compound  space group  functional  highest magnetic moment on any atom [μ_B]  magnetisation μ0M [T]
FeSc2TaS6  P-31m  r2SCAN+rVV10  3.32  0.00